Computed values

| Crystal | Symmetry | Theory | Remark | Mixing energy relative to Ta2Au and Mo2Au in the Fmmm structure [meV atom⁻¹] |
|---|---|---|---|---|
| orthorhombic intermetallic Ta3MoAu2 | Amm2 | PET-OMat-S (machine-learned potential) | doubtful: the cell and its end members may not have kept one structure | -34.44 |
| TaMo3Au2 | Amm2 | r²SCAN | doubtful: the cell and its end members may not have kept one structure | -43.01 |